* ScNi2Ge3 [Fmmm], Pt atom occupying a Ni lattice site (5-fold site), 1 of 8 replaced: BEEF-vdW average DOS within approximately ±0.4 eV of the Fermi level 0.519 states/eV per atom
* CoPtGe4(11-20) surface [R-3m], 8.1 Å thick: DFT (PBEsol) average DOS within approximately ±0.2 eV of the Fermi level 0.548 states/eV per atom
* Pb2UCoO6 [Fm-3m]: OFR2 calculated VBM–CBM gap 0.37 eV
* Y2Zr2BiSb [Cmcm]: PET-OMat-S (machine-learned potential) VRH shear modulus G 37.10 GPa, polycrystalline Young's modulus (Hill) 95.80 GPa, highest phonon frequency at q = 0 for the cell used in the calculation 207.2 cm^-1, mixing energy relative to YZrSb and YZrBi in the I4/mmm structure 3.124 meV/atom, ν (Hill average) 0.291, longitudinal sound velocity v_l (polycrystalline) 4.138 km s⁻¹
* Ba5SnGe2 [Fmmm], Rb substituting for Ba (14-fold site), 1 in 20: optB88-vdW ΔE_sub 0.71 eV
* BiO2 [P-1], Re substituting for Bi (6-fold site), 1 in 12: DFT (PBEsol) ΔE_sub -3.76 eV
* Ti6CoS2(10-10) surface [P-62m], 5.8 Å thick: DFT (PBEsol) calculated VBM–CBM gap 0.00 eV
* orthorhombic BTO, As atom occupying an O lattice site (next to 2 Ti), 1 of 24 replaced: hybrid DFT (HSE06) ΔE_sub 8.23 eV
* ZrNi4In [F-43m], Co substituting for Ni, 1 in 16: SOGGA average DOS within approximately ±0.4 eV of the Fermi level 0.853 states/eV per atom
* Ni2Cu3 [C2/m]: SevenNet-0 (machine-learned potential) volume per atom 11.3 Å³/atom
* bismoclite (bismuth chloride oxide), two-dimensional (2D) nanosheet, 1L: DFT (LDA) m_e* 0.27 mₑ
* nickel, substitutional W dopant, x_W = 6.25%: rMS-RPBEl average DOS within approximately ±0.4 eV of the Fermi level 1.157 states/eV per atom, spin polarization near the Fermi level -59.45 %, net spin magnetic moment per cell 7.363 μB, maximum local spin moment 0.766 μB